Computed values

Si(100)-(2×1) with 0.5 ML NH2 and 0.5 ML H (one of each on every dimer, NH2 all on one side of the row), band of the Si-H stretch of SiH bonded to three Si (one mode per cell) at the reacting site after the step N-H* + SiMe3(NMe2) → N-SiMe3* + HNMe2, simulation cell of 1.2 nm²; rev-vdW-DF2 (remark: the product may have lower forms); avg. bond length (stretching bonds) 1.507 Å
near-interfacial oxygen vacancy in the Al2O3/Al0.25Ga0.75N(0001) system, interface 2 between Al0.25Ga0.75N (N face, (000-1)) and amorphous Al2O3, 2.9 Å into the Al2O3, 3 Al nearest neighbours; HSE06 (remark: one site in one model; includes a wider rearrangement of the stack; a lower structure may be missing; this method missed its lab check); energy of the +2/0 transition level relative to the valence-band edge of Al0.25Ga0.75N 1.96 eV; (+2/0) charge transition level below the CBM of Al0.25Ga0.75N 1.76 eV; thermodynamic charge-state transition energy (+2/0) measured from the valence band top of amorphous Al2O3 2.76 eV; trap depth below the conduction band of amorphous Al2O3, +2/0 transition 2.68 eV